According to r²SCAN+rVV10 with HSE06 band edges, cubic Al(111) on a monoclinic Lu₂Si₂O₇(010) substrate, fit 3 (remark: this method failed a lab check: a barrier's change between two metals on one substrate) has an Ec − EF at the interface of 1.60 eV and an EF − Ev at the interface of 5.12 eV.

According to r²SCAN+rVV10 with HSE06 band edges, cubic Cu(110) on a TiO₂(110) [P4₂/mnm] substrate, fit 2 (remark: this method failed a lab check: a barrier's change between two metals on one substrate) has an Ec − EF at the interface of 0.437 eV and an EF − Ev at the interface of 2.94 eV.